First-principles data

We ran r²SCAN on HSE06 geometries on Ge on Ga's site next to Zn on Ga's site in β-Ga2O3 [C2/m] (charge +1, spin 1/2, on the Ga site with 4 O at a mean 1.84 Å and the Ga site with 4 O at a mean 1.84 Å, about C1 symmetry, nucleus: Ga with 4 O at 1.82 to 1.87 Å, 3.23 Å from the atom with the most spin) (remark: the sign means little, as η is near 1) and found that its nuclear quadrupole coupling constant (NQCC) of gallium-69 is 18.7 MHz.
We ran DD-PBE0 on HSE06 geometries on Fe_{Ga}–P_{N} in alpha-gallium nitride (charge 0, spin 5/2, about C3v symmetry, nucleus: Ga with 4 N at 1.94 to 1.96 Å, 4.8 Å from the atom with the most spin) and found that its nuclear quadrupole coupling constant (NQCC) of gallium-69 is 4.81 MHz and its site spin magnetisation (Voronoi-cell integration) is 0.003 electrons.